First-principles data

Q: What does HSE12s give for hexagonal SrCuZn (No. 189)?
A: The density of states within about 0.4 eV of the Fermi level is 0.510 states/eV per atom.

Q: What does r2SCAN+SOC give for Au2Ag (Pnma)?
A: The density of states within about 0.4 eV of the Fermi level is 0.260 states/eV per atom.

Task: estimate the HSE06 result for BaAuZn2Ge (I4mm).
Answer: density of states within about 0.4 eV of the Fermi level 0.322 states/eV per atom

Task: estimate the HSE06 result for Ni4AgIn (F-43m) (remark: not the ground state; doubtful).
Answer: density of states within about 0.4 eV of the Fermi level 0.619 states/eV per atom